Calculated properties

With DFT-PBEsol, we obtain for TiW in Cmmm, No. 65 ((001) plane strained biaxially by -1%) an atomic volume of 15.5 A^3/atom.